{"compound": "La3In2", "space_group": "Immm", "method": "PBEsol", "compression modulus [GPa]": 47}
{"compound": "AlGaIn₄P₂As₄", "space_group": "P1", "method": "MACE-MPA-0 (machine-learned potential)", "compression modulus [GPa]": 60}
{"compound": "NbIn₂LiO₆", "space_group": "R3", "method": "PBEsol", "compression modulus [GPa]": 89}
{"compound": "AlYN₂", "space_group": "P3m1", "method": "PBEsol", "compression modulus [GPa]": 138}
{"compound": "ordered NbAs₀.₂₅P₀.₇₅", "space_group": "C2", "method": "PBEsol", "compression modulus [GPa]": 197}
{"compound": "Y2HfO3", "space_group": "I4/mmm", "method": "MACE-MPA-0 (machine-learned potential)", "compression modulus [GPa]": 173}
{"compound": "ordered SiSe₁.₅S₀.₅", "space_group": "C2", "method": "PET-OMAD-S+D3(BJ) (machine-learned potential)", "remark": "doubtful: it relaxed to a cell whose proportions differ from the given one's by over 8%", "compression modulus [GPa]": 29}
{"compound": "Hf₄CN₃", "space_group": "I4/mmm", "method": "PBEsol", "compression modulus [GPa]": 275}
{"compound": "Mo₂NbSi₆", "space_group": "C222", "method": "PET-OMat-S (machine-learned potential)", "compression modulus [GPa]": 194}
{"compound": "WCdBa₂O₆", "space_group": "I4/m", "method": "PBEsol", "compression modulus [GPa]": 132}
{"compound": "Al₂In₆O", "space_group": "Fm-3m", "method": "HSE03", "compression modulus [GPa]": 43}
{"compound": "ZnHgCd₂Te₄", "space_group": "R3m", "method": "PET-MAD-S 1.6 (machine-learned potential)", "compression modulus [GPa]": 40}